Compound; Space group; System; Theory; Near-Fermi-level density of states (DOS, window half-width ≈ 0.4 eV) [states/eV per atom]; Spin polarization P close to the Fermi level [%]; Total spin magnetic moment of the cell [μB]; Largest single-site spin moment (m_max) [μB]
Ti2VCN2; I4mm, No. 107; oxygen incorporated on the carbon sublattice (O_C), 1 in 5; r²SCAN+rVV10; 0.430; 21.45; 5.895; 1.346